Simulation summary

OH-terminated α-cristobalite SiO₂(101) with 4.9 single Si-OH groups per nm², band of the O-H stretch of weakly hydrogen-bonded OH bonded to Si (2 modes per cell) at the reacting site before the step Zn-O-H* + HfCl4 → Zn-O-HfCl3* + HCl (earlier: ZnMe2 binds at O-H and loses Me as CH4, then H2O replaces the grafted group's Me with OH, releasing CH4), 1.6 nm² cell by PBEsol (remark: such values missed their lab check in r2SCAN+rVV10) -> mean harmonic wavenumber weighted by IR intensity 3474 cm⁻¹